Computed values

We ran r2SCAN meta-GGA on an In atom (bonded to 5 O; 3.88 Å from the defect) at interstitial H (charge +1; as a hydroxyl; nearest metals Zn at 2.4 Å, Zn at 2.5 Å, In at 2.7 Å, Ga at 3.5 Å and In at 3.6 Å) in low-density amorphous structure of InGaZnO4 at 5.24 grams per cubic centimetre (remark: not checked against measurements; a learned potential made the glass; without the cell's charged background, about 0.2 eV higher per unit of positive charge; with the core hole its sign may differ) and found that its initial-state indium 1s core-electron binding energy minus its mean value in the film without defects is 0.01 eV and its In 1s BE shift (initial state only, same atom, defective minus pristine) is 0.04 eV.
We ran r2SCAN meta-GGA on an In atom (bonded to 5 O; 3.89 Å from the defect) at an O vacancy holding one H (charge -1; as H on metal; the missing O was bonded to 4 In; nearest metals In at 2.0 Å, In at 2.1 Å, In at 2.2 Å, In at 2.8 Å and Ga at 3.3 Å) in amorphous In-Ga oxide (In:Ga = 1:2) (remark: not checked against measurements; a learned potential made the glass; metals trap two of the electrons, and in HSE06 such forms are almost never as stable as charge +1; without the cell's charged background, about 0.2 eV higher per unit of positive charge; with the core hole its sign may differ) and found that its initial-state indium 1s core-electron binding energy minus its mean value in the film without defects is -0.17 eV and its In 1s BE shift (initial state only, same atom, defective minus pristine) is -0.16 eV.
When an In atom (bonded to 4 O; to 5 O without the defect; 2.85 Å from the defect) at interstitial H (charge -1; as H on metal; nearest metals In at 1.8 Å, Zn at 2.0 Å, In at 2.8 Å, Ga at 2.9 Å and Zn at 3.2 Å) in amorphous In-Ga-Zn oxide (In:Ga:Zn = 1:3:2) is calculated with r2SCAN meta-GGA (remark: not checked against measurements; a learned potential made the glass; usually not the lowest form at this charge; without the cell's charged background, about 0.2 eV higher per unit of positive charge; with the core hole its sign may differ), the initial-state indium 1s core-electron binding energy minus its mean value in the film without defects is 0.18 eV and the In 1s BE shift (initial state only, same atom, defective minus pristine) is -0.07 eV.
We ran r2SCAN meta-GGA on an In atom (bonded to 5 O; 3.35 Å from the defect) at an O vacancy holding one H (charge -1; as H on metal; the missing O was bonded to 1 In, 1 Ga and 1 Zn; nearest metals Ga at 2.1 Å, Zn at 2.3 Å, Zn at 3.1 Å, In at 3.4 Å and Zn at 3.5 Å) in non-crystalline In–Ga–Zn oxide with [In]:[Ga]:[Zn] = 1:3:6 (remark: not checked against measurements; a learned potential made the glass; it may ionize in a larger cell; metals trap two of the electrons, and in HSE06 such forms are almost never as stable as charge +1; without the cell's charged background, about 0.2 eV higher per unit of positive charge; with the core hole its sign may differ) and found that its initial-state indium 1s core-electron binding energy minus its mean value in the film without defects is -0.27 eV and its In 1s BE shift (initial state only, same atom, defective minus pristine) is -0.05 eV.
We ran r2SCAN meta-GGA on an In atom (bonded to 7 O; to 5 O without the defect; 3.96 Å from the defect) at an O vacancy holding two H (charge 0; as two H on metals; the missing O was bonded to 3 In and 1 Zn; nearest metals In at 2.1 Å, In at 2.2 Å, Zn at 2.3 Å, In at 3.1 Å and In at 3.2 Å) in amorphous In-Ga-Zn oxide (In:Ga:Zn = 10:1:1) (remark: not checked against measurements; a learned potential made the glass; with the core hole its sign may differ) and found that its initial-state indium 1s core-electron binding energy minus its mean value in the film without defects is -0.14 eV and its In 1s BE shift (initial state only, same atom, defective minus pristine) is -0.44 eV.
We ran r2SCAN meta-GGA on an In atom (bonded to 5 O and 1 H; to 5 O without the defect; 2.23 Å from the defect) at an O vacancy holding one H (charge -1; as H on metal; the missing O was bonded to 4 In; nearest metals In at 1.8 Å, In at 2.0 Å, In at 2.6 Å, In at 2.8 Å and In at 3.4 Å) in non-crystalline In–Ga–Zn oxide with [In]:[Ga]:[Zn] = 4:1:1 (remark: not checked against measurements; a learned potential made the glass; it may ionize in a larger cell; metals trap two of the electrons, and in HSE06 such forms are almost never as stable as charge +1; without the cell's charged background, about 0.2 eV higher per unit of positive charge; with the core hole its sign may differ) and found that its initial-state indium 1s core-electron binding energy minus its mean value in the film without defects is 0.01 eV and its In 1s BE shift (initial state only, same atom, defective minus pristine) is 0.15 eV.
When an In atom (bonded to 6 O; 3.97 Å from the defect) at an O vacancy holding one H (charge +1; as H on metal; the missing O was bonded to 1 In and 3 Zn; nearest metals Zn at 2.0 Å, In at 2.1 Å, Zn at 2.4 Å, Zn at 2.5 Å and Zn at 3.4 Å) in non-crystalline In–Ga–Zn oxide with [In]:[Ga]:[Zn] = 3:1:2 is calculated with r2SCAN meta-GGA (remark: not checked against measurements; a learned potential made the glass; without the cell's charged background, about 0.2 eV higher per unit of positive charge; with the core hole its sign may differ), the initial-state indium 1s core-electron binding energy minus its mean value in the film without defects is -0.11 eV and the In 1s BE shift (initial state only, same atom, defective minus pristine) is 0.08 eV.
When an In atom (bonded to 5 O; 2.99 Å from the defect) at an O vacancy (charge +2; the missing O was bonded to 2 In and 2 Zn; nearest metals Zn at 2.5 Å, Zn at 2.5 Å, In at 2.5 Å, In at 3.0 Å and Zn at 3.1 Å) in non-crystalline In–Ga–Zn oxide with [In]:[Ga]:[Zn] = 2:1:3 is calculated with r2SCAN meta-GGA (remark: not checked against measurements; a learned potential made the glass; without the cell's charged background, about 0.2 eV higher per unit of positive charge; with the core hole its sign may differ), the initial-state indium 1s core-electron binding energy minus its mean value in the film without defects is 0.17 eV and the In 1s BE shift (initial state only, same atom, defective minus pristine) is 0.24 eV.
When an In atom (bonded to 5 O; 3.87 Å from the defect) at an O vacancy (charge 0; the missing O was bonded to 4 Ga; nearest metals Ga at 1.3 Å, Ga at 1.6 Å, Ga at 2.3 Å, Ga at 2.3 Å and Ga at 3.4 Å) in amorphous In-Ga oxide (In:Ga = 1:5) is calculated with r2SCAN meta-GGA (remark: not checked against measurements; a learned potential made the glass; with the core hole its sign may differ), the initial-state indium 1s core-electron binding energy minus its mean value in the film without defects is 0.79 eV and the In 1s BE shift (initial state only, same atom, defective minus pristine) is 0.45 eV.
When an In atom (bonded to 6 O; 3.54 Å from the defect) at an O vacancy (charge 0; the missing O was bonded to 2 In, 1 Ga and 1 Zn; nearest metals Ga at 1.6 Å, In at 1.7 Å, Zn at 2.1 Å, In at 2.5 Å and In at 3.5 Å) in amorphous In-Ga-Zn oxide (In:Ga:Zn = 2:3:1) is calculated with r2SCAN meta-GGA (remark: not checked against measurements; a learned potential made the glass; with the core hole its sign may differ), the initial-state indium 1s core-electron binding energy minus its mean value in the film without defects is -0.38 eV and the In 1s BE shift (initial state only, same atom, defective minus pristine) is 0.01 eV.
We ran r2SCAN meta-GGA on an In atom (neighbours O at 2.13, 2.16, 2.20, 2.26 and 2.57 Å; H at 1.79 Å; nearest metal Ga at 3.01 Å; 1.79 Å from the defect) at interstitial H (charge -1; as H on metal; nearest metals In at 1.8 Å, Ga at 1.8 Å, In at 3.1 Å, Ga at 3.1 Å and In at 3.4 Å) in non-crystalline In–Ga–Zn oxide with [In]:[Ga]:[Zn] = 3:1:1 (remark: not checked against measurements; a learned potential made the glass; usually not the lowest form at this charge; without the cell's charged background, about 0.2 eV higher per unit of positive charge; with the core hole its sign may differ) and found that its initial-state indium 1s core-electron binding energy minus its mean value in the film without defects is -0.04 eV and its In 1s BE shift (initial state only, same atom, defective minus pristine) is -0.39 eV.
We ran r2SCAN meta-GGA on an In atom (bonded to 5 O; 3.38 Å from the defect) at interstitial H (charge +1; as a hydroxyl; nearest metals In at 2.6 Å, Ga at 2.6 Å, In at 2.6 Å, Ga at 2.6 Å and In at 2.9 Å) in non-crystalline In–Ga–Zn oxide with [In]:[Ga]:[Zn] = 2:1:1 (remark: not checked against measurements; a learned potential made the glass; includes a lasting rearrangement of the glass; without the cell's charged background, about 0.2 eV higher per unit of positive charge; with the core hole its sign may differ) and found that its initial-state indium 1s core-electron binding energy minus its mean value in the film without defects is 0.13 eV and its In 1s BE shift (initial state only, same atom, defective minus pristine) is -0.04 eV.
We ran r2SCAN meta-GGA on an In atom (bonded to 5 O; 3.08 Å from the defect) at interstitial H (charge -1; as H on metal; nearest metals Ga at 1.7 Å, In at 1.9 Å, Zn at 2.7 Å, In at 3.1 Å and Zn at 3.2 Å) in non-crystalline In–Ga–Zn oxide with [In]:[Ga]:[Zn] = 1:1:2 (remark: not checked against measurements; a learned potential made the glass; usually not the lowest form at this charge; without the cell's charged background, about 0.2 eV higher per unit of positive charge; with the core hole its sign may differ) and found that its initial-state indium 1s core-electron binding energy minus its mean value in the film without defects is 0.18 eV and its In 1s BE shift (initial state only, same atom, defective minus pristine) is 0.02 eV.
When an In atom (bonded to 5 O; 3.39 Å from the defect) at an O vacancy (charge +2; the missing O was bonded to 2 In, 1 Ga and 1 Zn; nearest metals Ga at 2.1 Å, Zn at 2.4 Å, In at 2.4 Å, In at 2.6 Å and Ga at 3.2 Å) in non-crystalline In–Ga–Zn oxide with [In]:[Ga]:[Zn] = 2:1:2 is calculated with r2SCAN meta-GGA (remark: not checked against measurements; a learned potential made the glass; without the cell's charged background, about 0.2 eV higher per unit of positive charge; with the core hole its sign may differ), the initial-state indium 1s core-electron binding energy minus its mean value in the film without defects is -0.12 eV and the In 1s BE shift (initial state only, same atom, defective minus pristine) is 0.02 eV.
When an In atom (bonded to 5 O; to 4 O without the defect; 2.72 Å from the defect) at interstitial H (charge -1; as a hydroxyl; nearest metals In at 2.7 Å, In at 2.7 Å, In at 2.9 Å, In at 3.1 Å and Zn at 3.1 Å) in amorphous In-Zn oxide (In:Zn = 1:1) is calculated with r2SCAN meta-GGA (remark: not checked against measurements; a learned potential made the glass; it may ionize in a larger cell; metals trap two of the electrons, and in HSE06 such forms are almost never as stable as charge +1; includes a lasting rearrangement of the glass; without the cell's charged background, about 0.2 eV higher per unit of positive charge; with the core hole its sign may differ), the initial-state indium 1s core-electron binding energy minus its mean value in the film without defects is 0.04 eV and the In 1s BE shift (initial state only, same atom, defective minus pristine) is -0.20 eV.
When an In atom (bonded to 6 O; 3.61 Å from the defect) at interstitial H (charge -1; as H on metal; nearest metals In at 1.9 Å, In at 2.3 Å, In at 2.7 Å, In at 3.2 Å and Ga at 3.4 Å) in amorphous In-Ga-O with In:Ga = 1:1 is calculated with r2SCAN meta-GGA (remark: not checked against measurements; a learned potential made the glass; usually not the lowest form at this charge; without the cell's charged background, about 0.2 eV higher per unit of positive charge; with the core hole its sign may differ), the initial-state indium 1s core-electron binding energy minus its mean value in the film without defects is 0.03 eV and the In 1s BE shift (initial state only, same atom, defective minus pristine) is -0.15 eV.
When an In atom (bonded to 6 O; 2.49 Å from the defect) at interstitial H (charge +1; as a hydroxyl; nearest metals Zn at 2.4 Å, Zn at 2.4 Å, In at 2.5 Å, Zn at 2.8 Å and In at 2.9 Å) in amorphous In-Ga-Zn oxide (In:Ga:Zn = 5:1:6) is calculated with r2SCAN meta-GGA (remark: not checked against measurements; a learned potential made the glass; without the cell's charged background, about 0.2 eV higher per unit of positive charge; with the core hole its sign may differ), the initial-state indium 1s core-electron binding energy minus its mean value in the film without defects is 0.26 eV and the In 1s BE shift (initial state only, same atom, defective minus pristine) is 0.09 eV.
We ran r2SCAN meta-GGA on an In atom (bonded to 5 O and 1 H; to 6 O without the defect; 2.01 Å from the defect) at an O vacancy holding two H (charge 0; as two H on metals; the missing O was bonded to 3 In; nearest metals In at 2.0 Å, In at 2.1 Å, In at 2.3 Å, In at 2.8 Å and In at 3.3 Å) in amorphous In-Zn-O with In:Zn = 5:1 (remark: not checked against measurements; a learned potential made the glass; with the core hole its sign may differ) and found that its initial-state indium 1s core-electron binding energy minus its mean value in the film without defects is 0.16 eV and its In 1s BE shift (initial state only, same atom, defective minus pristine) is 0.29 eV.
We ran r2SCAN meta-GGA on an In atom (bonded to 5 O; to 6 O without the defect; 2.21 Å from the defect) at an O vacancy (charge 0; the missing O was bonded to 1 In and 3 Zn; nearest metals Zn at 1.7 Å, Zn at 1.9 Å, In at 2.2 Å, Zn at 2.4 Å and Zn at 3.1 Å) in amorphous In-Zn oxide (In:Zn = 1:3) (remark: not checked against measurements; a learned potential made the glass; it may ionize in a larger cell; with the core hole its sign may differ) and found that its initial-state indium 1s core-electron binding energy minus its mean value in the film without defects is 0.59 eV and its In 1s BE shift (initial state only, same atom, defective minus pristine) is 0.25 eV.
When an In atom (bonded to 5 O; 3.68 Å from the defect) at interstitial H (charge +1; as a hydroxyl; nearest metals In at 2.7 Å, In at 2.8 Å, In at 3.1 Å, In at 3.2 Å and In at 3.2 Å) in In2O3 in the amorphous phase is calculated with r2SCAN meta-GGA (remark: not checked against measurements; a learned potential made the glass; includes a lasting rearrangement of the glass; without the cell's charged background, about 0.2 eV higher per unit of positive charge; with the core hole its sign may differ), the initial-state indium 1s core-electron binding energy minus its mean value in the film without defects is 0.22 eV and the In 1s BE shift (initial state only, same atom, defective minus pristine) is -0.03 eV.
When an In atom (with a share of the trapped electrons; neighbours O at 2.12, 2.16, 2.17, 2.20 and 2.47 Å; nearest metal Ga at 2.77 Å; 3.69 Å from the defect) at an O vacancy holding one H (charge -1; as H on metal; the missing O was bonded to 3 In and 1 Ga; nearest metals In at 2.1 Å, Ga at 2.2 Å, In at 2.5 Å, In at 2.7 Å and In at 3.7 Å) in amorphous In-Ga-O with In:Ga = 3:1 is calculated with r2SCAN meta-GGA (remark: not checked against measurements; a learned potential made the glass; it may ionize in a larger cell; metals trap two of the electrons, and in HSE06 such forms are almost never as stable as charge +1; without the cell's charged background, about 0.2 eV higher per unit of positive charge; with the core hole its sign may differ), the initial-state indium 1s core-electron binding energy minus its mean value in the film without defects is -0.15 eV and the In 1s BE shift (initial state only, same atom, defective minus pristine) is -0.22 eV.
When an In atom (bonded to 6 O; 2.50 Å from the defect) at interstitial H (charge +1; as a hydroxyl; nearest metals In at 2.5 Å, In at 2.7 Å, Ga at 3.0 Å, In at 3.2 Å and In at 3.3 Å) in non-crystalline In–Ga–Zn oxide with [In]:[Ga]:[Zn] = 1:4:1 is calculated with r2SCAN meta-GGA (remark: not checked against measurements; a learned potential made the glass; without the cell's charged background, about 0.2 eV higher per unit of positive charge; with the core hole its sign may differ), the initial-state indium 1s core-electron binding energy minus its mean value in the film without defects is -0.33 eV and the In 1s BE shift (initial state only, same atom, defective minus pristine) is 0.10 eV.
When an In atom (bonded to 5 O; 3.86 Å from the defect) at interstitial H (charge +1; as a hydroxyl; nearest metals In at 2.6 Å, Zn at 2.6 Å, In at 2.7 Å, In at 3.1 Å and In at 3.2 Å) in amorphous In-Zn-O with In:Zn = 2:1 is calculated with r2SCAN meta-GGA (remark: not checked against measurements; a learned potential made the glass; includes a lasting rearrangement of the glass; without the cell's charged background, about 0.2 eV higher per unit of positive charge; with the core hole its sign may differ), the initial-state indium 1s core-electron binding energy minus its mean value in the film without defects is 0.41 eV and the In 1s BE shift (initial state only, same atom, defective minus pristine) is 0.17 eV.
We ran r2SCAN meta-GGA on an In atom (bonded to 5 O; 3.63 Å from the defect) at an O vacancy (charge +2; the missing O was bonded to 2 In and 1 Ga; nearest metals Ga at 1.8 Å, In at 2.5 Å, In at 2.6 Å, In at 2.9 Å and In at 3.4 Å) in amorphous In-Ga-O with In:Ga = 2:1 (remark: not checked against measurements; a learned potential made the glass; includes a lasting rearrangement of the glass; without the cell's charged background, about 0.2 eV higher per unit of positive charge; with the core hole its sign may differ) and found that its initial-state indium 1s core-electron binding energy minus its mean value in the film without defects is -0.06 eV and its In 1s BE shift (initial state only, same atom, defective minus pristine) is 0.07 eV.